First-principles data

Calculations on the NbBr$_4$···SiBrCl$_3$ product complex formed by gas-phase abstraction from NbBr$_5$ by SiCl$_3$ (multiplicity = 2) with ωB97X-D3(BJ) yield a S$_{rel}$ (298 K, 1 bar, separated reactants as zero) of -159.4 J/(mol K), a length of the additional Nb-Cl bond between the two reactants of 3.00 Å, a MBO of the extra Nb–Cl bond between the two reactants of 0.22, a Hirshfeld charge of the first reactant fragment of -0.21 e and a summed atomic spin populations Σρ_spin of the reactant 1 fragment of 0.98.
Calculations on a free-standing (01-11) film of 4 cation layers cut from hexagonal (P-3m1) La2O3 (indexed on a 3.9 × 3.9 × 6.1 Å cell, bare) with one-shot HSE06 on r2SCAN+rVV10 orbitals and geometries (remark: this method missed its lab check; the k-mesh can miss a band edge) yield an average bulk-referenced IP of the two surfaces of 5.88 eV.
With one-shot HSE06 on r2SCAN+rVV10 orbitals and geometries, we obtain for a free-standing (0001) film of 4 cation layers cut from layered hexagonal (P63/mmc) GaN (pristine surface, indexed using lattice parameters 3.3, 3.3 and 4.7 Å) (remark: not checked against measurements; the k-mesh can miss a band edge) an ionisation potential referenced to the higher of the two faces' vacuum levels of 5.93 eV, an IE (lower-E$_{vac}$ face) of 5.90 eV, an electron affinity (EA) at the higher-vacuum-level face of 2.98 eV, an EA (lower-vacuum-level face) of 2.95 eV and a calculated bandgap (counting any surface states) of 3.0 eV.
With ωB97M-V//ωB97X-D3(BJ), we obtain for the gas-phase dissociation Hnacnac⁺ → CH3NHCCHC(CH3)NCH3⁺ + CH3 (parent molecule: N,N'-dimethyl-2,4-pentanediimine (enamine)) (remark: not checked against measurements) an E$_{diss}$ at 0 K of 3.23 eV.
Calculations on the H⁻ + As(SiH$_3$)⁺ (rearranged) ion-pair channel of gas-phase AsH(SiH$_3$) under electron impact with PBE0-D3(BJ)//ωB97X-D3(BJ) (remark: not checked against measurements) yield a thermochemical threshold at 0 K of 10.55 eV.
With hybrid DFT (HSE06), we obtain for an O vacancy near the interface of SiO$_2$ on the (0001) and (000-1) faces of 4H-SiC (3.1 Å into the amorphous SiO$_2$ from interface 1, the Si face (0001) of 4H-SiC against SiO$_2$, site bonded to 2 Si) (remark: one site in one model; this method missed its lab check; includes rebonding) a ΔQ (+2/0) of 12.5 amu^½ Å.
Calculations on the gas-phase dissociative electron attachment e⁻ + SiF3(NHMe) → SiF2(NHMe) + F⁻ with PBE0-D3(BJ)//ωB97X-D3(BJ) (remark: not checked against measurements) yield a thermochemical threshold at 0 K of 3.52 eV.
With rev-vdW-DF2//PBE0-D3(BJ), we obtain for the gas-phase reaction SiCl3F → SiCl2F + Cl a Δ$_r$H(298 K) of 447.2 kJ/mol.
Calculations on the reaction H2* + F* → HF* + H* on Al-terminated γ-TiAl(110) with harmonic transition-state theory on RPBE//rev-vdW-DF2 (remark: only an estimate, as no saddle converged) yield a log10 of the forward rate constant in s⁻¹ at 200 °C, per site at unit coverages of -1.9, a log10 of the forward rate constant in s⁻¹ at 300 °C, per site at unit coverages of 0.4, a log10 of the forward rate constant in s⁻¹ at 400 °C, per site at unit coverages of 2.0 and a lg(k$_{rev}$/s⁻¹) at 300 °C, site-normalised, unit coverages of 7.9.
With PBEsol on r2SCAN geometries, we obtain for an Ir atom inserted into amorphous Ru$_{70}$Ta$_{30}$ (atom relaxed after insertion at the largest voids, unweighted mean over sites) (remark: the same calculation in r2SCAN missed its lab check; a learned potential made the glass; single hops understate the barrier to diffusion) a single-hop diffusion barrier, easiest hop of 2.00 eV.
With DFT (r2SCAN), we obtain for the near-interface indium dangling bond (backed by two arsenic atoms and one oxygen atom) in a stack of HfO$_2$ on indium-terminated InAs(001) (0.3 Å into the InAs from interface 1, the upper cation-terminated (001) face of InAs against HfO2, total charge 0, reaction: In• + H2O → In-OH + H) (remark: one path at one site in one model; the released atom ends up bonded, not free; an end point may not be fully relaxed; not checked against measurements) an energy change from the isolated neutral dangling bond and gaseous H$_2$O to the initial state of -0.47 eV.
With PBEsol (partly with r2SCAN force constants) + T-matrix and Boltzmann transport, we obtain for Na$_\text{C}$ in 4H-silicon carbide (4H, C(h) site, q = +3, Na off-site in an interstitial-vacancy-like geometry, no phonon-carrier scattering, n$_{def}$ = 1e20 cm⁻³, isotropic average) (remark: the same calculation in r2SCAN missed its lab check on dopants that give free carriers; the defect's scattering is probably a little low; from a small supercell, whose images affect the defect strongly; rough, as a distortion around the defect is nearly unstable) a lattice thermal conductivity κ$_L$ at 200 K of 183 W m⁻¹ K⁻¹, a lattice thermal conductivity κ$_L$ at 400 K of 100 W m⁻¹ K⁻¹ and a lattice thermal conductivity κ$_L$ at 600 K of 74.2 W m⁻¹ K⁻¹.
Calculations on the reaction GeH2(g) → GeH2* (addition to dangling bonds; the Ge atom bridges the two sites) at the two atoms of one dimer (bare Si and bare Si) on clean Si(001)-2×1 (2.36 nm² cell) with r2SCAN+rVV10 yield a d(Ge–Si) in the product (shorter of the two new bonds) of 2.38 Å and a final-state Ge–Si bond length (longer of the two bonds formed) of 2.38 Å.
Calculations on Se_P point defect in unsupported 1L black phosphorus with hybrid DFT (HSE06) (remark: such values missed their lab check) yield a charge-state transition level (1+/0) referenced to the VBM of 0.37 eV, a charge-state transition level (1+/0) under the CBM of 1.23 eV and a CTL (+1/0) w.r.t. vacuum of -5.09 eV.
Calculations on Bi on Zn's site in wurtzite ZnO [P63mc] (in its lowest form at each charge) with hybrid DFT (HSE06) (remark: not checked against measurements) yield an Ω$_{rel}$ for q = +3 with E$_F$ at the valence-band maximum of 23.2 Å3, a relaxation volume in charge state +3 with the Fermi level at the conduction band minimum of 31.0 Å3, a ∂E^f/∂ε$_{biax}$, (001) plane, tensile ε > 0, q = +3, E$_F$ = VBM of -315 meV/% and a strain sensitivity of the charged-state formation energy at the VBM, q = +3, uniaxial tensile stress along [100], signed per unit tensile strain of -89 meV/%.
With hybrid DFT (HSE06), we obtain for H_i in a-In-Ga-Zn-O (In:Ga:Zn = 2:1:1) (mean over 4 sites with 1 In + 1 Ga + 1 Zn around the hydroxyl's O) (remark: a learned potential made the glass; not checked against measurements) a minimum one-hop energy barrier, proton to another O atom, q = +1 of 0.73 eV.
With HSE06 on r2SCAN geometries, we obtain for a Ga atom (bonded to 4 O; 3.80 Å from the defect) at an O vacancy holding two H (charge 0; as two H on metals; the missing O was bonded to 2 Ga and 1 Zn; nearest metals Ga at 1.8 Å, Zn at 1.9 Å, Ga at 2.2 Å, Zn at 3.2 Å and Ga at 3.2 Å) in amorphous Ga-Zn oxide (Ga:Zn = 1:1) (remark: such values missed their lab check; a learned potential made the glass) a ⁷¹Ga quadrupolar coupling constant C_Q of 13.2 MHz.
Calculations on an O atom (bonded to 1 In and 2 Ga; to 2 In and 1 Ga without the defect; 2.89 Å from the defect) at an O vacancy (charge 0; the missing O was bonded to 1 Ga and 2 Zn; nearest metals Ga at 1.4 Å, Zn at 1.8 Å, Zn at 1.9 Å, Ga at 2.9 Å and Ga at 3.0 Å) in amorphous InGaZnO$_4$ quenched at 3 K/ps with DFT (r2SCAN) (remark: such values missed their lab check; a learned potential made the glass; the sign means little, as η is near 1) yield a C_Q(¹⁷O) of -3.68 MHz and a η$_Q$ of 0.95.
Calculations on PtF$_2$ adspecies on the Si-terminated (011) surface of PtSi (cell axes b < a < c) with detailed balance with unit sticking on RPBE//rev-vdW-DF2 (remark: the same calculation in rev-vdW-DF2 missed its lab check on binding energies; some starts fell apart, so it may be short-lived) yield a base-10 logarithm of the desorption rate constant in s⁻¹ at 200 °C of -12.6, a base-10 logarithm of the desorption rate constant in s⁻¹ at 300 °C of -7.7 and a base-10 logarithm of the desorption rate constant in s⁻¹ at 400 °C of -4.3.
Calculations on a two-atom system of uncharged Al and Tc in free space (head-on impact, CM-frame energies, lowest electronic state obtained) with scalar-relativistic ωB97M-V (remark: not checked against measurements) yield a closest-approach distance at 1000 eV of 0.513 Å and a closest-approach distance at 3000 eV of 0.342 Å.
With CCSD(T)//ωB97X-D3(BJ), we obtain for the gas-phase dissociation InMeF2 → InF2 + CH3 (remark: not checked against measurements) a bond dissociation energy at 0 K of 2.75 eV.
With hybrid DFT (HSE06), we obtain for a Si atom (bonded to 3 O at 1.62 to 1.67 Å and 1 Si at 2.35 Å; 1.4 Å from the defect's centre; 3.1 Å into the amorphous SiO2 from the interface) at an O vacancy (charge 0; 4.0 Å into the amorphous SiO2 from the interface) in a stack of SiO$_2$ on the Si$_3$N$_4$ substrate (remark: one small model of the interface) a ground-state intrinsic atomic orbital (IAO) charge on the silicon atom of 1.36 e.
With PBEsol + non-self-consistent spin-orbit coupling on rescaled r2SCAN geometries, we obtain for a freestanding [110]-oriented nanowire, 0.63 nm in diameter, of iridium [Fm-3m, no. 225] (temperature 300 K, axial current flow, 6 atoms in the 1D unit cell) (remark: not checked against measurements; the relaxation wasn't fully converged; functionals differ widely on its moments) a ballistic conductance G$_b$ with E$_F$ shifted by -0.2 eV of 7.14 G₀, a ballistic conductance G$_b$ with E$_F$ shifted by -0.1 eV of 5.66 G₀, a ballistic conductance G$_b$ with E$_F$ shifted by +0.1 eV of 6.16 G₀ and a ballistic conductance G$_b$ with E$_F$ shifted by +0.2 eV of 6.59 G₀.
With rev-vdW-DF2, we obtain for adsorbed ZnCl$_2$ on Rh(111) with preadsorbed Zn at 11.9 atoms/nm² (A = 1.01 nm²) (remark: this method missed its lab check on clean surfaces; the surface itself rearranges; an adsorbed state may be short-lived) an E$_{ad}$ (negative = bound) of -2.89 eV.